HSE06+D3 run on Bi3SbSe8 (P1) (remark: doubtful) finished: energy of mixing from SbSe2 and BiSe2 in the C2/m structure = 0.973 meV/atom
HSE06+D3 run on BiSb3Se8 (P1) (remark: doubtful) finished: energy of mixing from SbSe2 and BiSe2 in the C2/m structure = 0.953 meV/atom